{"formula": "monoclinic TeSe2O6", "sg": "P21/c", "xc": "r2SCAN+SOC", "undoped carriers of each sign (900 K) [per cm³]": 2.7e+14}
{"formula": "orthorhombic BiMgBa2Sb", "sg": "Cmc21", "xc": "r2SCAN+SOC", "remark": "The undoped crystal's own electrons and holes change the coefficient by 10 μV/K or more up to 10¹⁸ per cm³ at 900 K, and the second set's often at heavier doping and lower temperature too. Those values hang on the gap, and on giving electrons and holes the same relaxation time. r2SCAN usually makes a gap too narrow. HSE06 gives these bands a gap of 0.82 eV", "undoped carriers of each sign (300 K) [per cm³]": 8.4e+12}
{"formula": "tetragonal Sr3BN3", "sg": "P4/mmm", "xc": "HSE06+SOC", "undoped carriers of each sign (600 K) [per cm³]": 1.7e+14}
{"formula": "hexagonal In4Se3S", "sg": "P63mc", "xc": "HSE06+SOC", "undoped carriers of each sign (600 K) [per cm³]": 7.7e+13}
{"formula": "monoclinic Sn2BaO3", "sg": "C2/c", "xc": "r2SCAN+SOC", "undoped carriers of each sign (600 K) [per cm³]": 3.4e+14}
{"formula": "orthorhombic Bi2Sr4S", "sg": "Cmce", "xc": "r2SCAN+SOC", "remark": "The undoped crystal's own electrons and holes change the coefficient by 10 μV/K or more up to 10¹⁸ per cm³ at 900 K, and the second set's often at heavier doping and lower temperature too. Those values hang on the gap, and on giving electrons and holes the same relaxation time. r2SCAN usually makes a gap too narrow. HSE06 gives these bands a gap of 0.62 eV", "undoped carriers of each sign (300 K) [per cm³]": 9.6e+12}
{"formula": "orthorhombic HfZnBa2S5", "sg": "Cmc21", "xc": "r2SCAN+SOC", "remark": "The undoped crystal's own electrons and holes change the coefficient by 10 μV/K or more up to 10¹⁸ per cm³ at 900 K, and the second set's often at heavier doping and lower temperature too. Those values hang on the gap, and on giving electrons and holes the same relaxation time. r2SCAN usually makes a gap too narrow. HSE06 gives these bands a gap of 1.90 eV", "undoped carriers of each sign (600 K) [per cm³]": 2.3e+14}
{"formula": "orthorhombic RuSbAs", "sg": "Pmn21", "xc": "HSE06+SOC", "undoped carriers of each sign (300 K) [per cm³]": 1.7e+13}
{"formula": "Ba2ZnSbP", "sg": "P21/m", "xc": "r2SCAN+SOC", "remark": "The undoped crystal's own electrons and holes change the coefficient by 10 μV/K or more up to 10¹⁸ per cm³ at 600 K and up to 10¹⁹ at 900 K, and the second set's often at heavier doping and lower temperature too. Those values hang on the gap, and on giving electrons and holes the same relaxation time. r2SCAN usually makes a gap too narrow. HSE06 gives these bands a gap of 0.92 eV", "undoped carriers of each sign (300 K) [per cm³]": 9.6e+13}
{"formula": "rhombohedral Sr6P3N", "sg": "R-3", "xc": "r2SCAN+SOC", "remark": "The undoped crystal's own electrons and holes change the coefficient by 10 μV/K or more up to 10¹⁸ per cm³ at 900 K, and the second set's often at heavier doping and lower temperature too. Those values hang on the gap, and on giving electrons and holes the same relaxation time. r2SCAN usually makes a gap too narrow; The holes are so heavy that they may hop rather than move in bands, which the calculation assumes", "undoped carriers of each sign (600 K) [per cm³]": 1.3e+15}
{"formula": "half-Heusler TaCoSn", "sg": "F-43m", "xc": "HSE06+SOC", "undoped carriers of each sign (900 K) [per cm³]": 6.2e+16}
{"formula": "rhombohedral Mg4TeSe3", "sg": "R3m", "xc": "r2SCAN+SOC", "undoped carriers of each sign (900 K) [per cm³]": 1.2e+14}
{"formula": "tetragonal Al2InAg3Se6", "sg": "I-4", "xc": "HSE06+SOC", "undoped carriers of each sign (900 K) [per cm³]": 6.9e+14}
{"formula": "hexagonal Sc2O2Se", "sg": "P63/mmc", "xc": "HSE06+SOC", "undoped carriers of each sign (900 K) [per cm³]": 2.9e+14}
{"formula": "hexagonal ScTlS2", "sg": "P63/mmc", "xc": "HSE06+SOC", "undoped carriers of each sign (600 K) [per cm³]": 3.7e+14}
{"formula": "orthorhombic CuKS", "sg": "Pnma", "xc": "r2SCAN+SOC", "undoped carriers of each sign (900 K) [per cm³]": 1.5e+15}
{"formula": "monoclinic Mg2Sr2As3", "sg": "C2/m", "xc": "r2SCAN+SOC", "remark": "The undoped crystal's own electrons and holes change the coefficient by 10 μV/K or more up to 10¹⁸ per cm³ at 600 K and up to 10¹⁹ at 900 K, and the second set's often at heavier doping and lower temperature too. Those values hang on the gap, and on giving electrons and holes the same relaxation time. r2SCAN usually makes a gap too narrow. HSE06 gives these bands a gap of 1.00 eV", "undoped carriers of each sign (300 K) [per cm³]": 3.9e+13}
{"formula": "rhombohedral In2MgSe4", "sg": "R-3m", "xc": "HSE06+SOC", "undoped carriers of each sign (600 K) [per cm³]": 3.3e+14}
{"formula": "orthorhombic Al5P3S3", "sg": "Pmm2", "xc": "r2SCAN+SOC", "undoped carriers of each sign (900 K) [per cm³]": 6.3e+14}
{"formula": "triclinic C11H9CuIN3O", "sg": "P-1", "xc": "r2SCAN+SOC", "remark": "The undoped crystal's own electrons and holes change the coefficient by 10 μV/K or more up to 10¹⁹ per cm³ at 900 K, and the second set's often at heavier doping and lower temperature too. Those values, of which some even have their sign reversed, hang on the gap, and on giving electrons and holes the same relaxation time. r2SCAN usually makes a gap too narrow. HSE06 gives these bands a gap of 2.62 eV; The holes are so heavy that they may hop rather than move in bands, which the calculation assumes", "undoped carriers of each sign (600 K) [per cm³]": 4.8e+15}